Calculated properties

* Nb4MnRuIr6 (space group No. 12): DFT-HSE06 (remark: doubtful: it includes the strain energy of another functional's geometry) energy of mixing from Nb2RuIr3 and Nb2MnIr3 in the Cmmm structure 4.644 meV/atom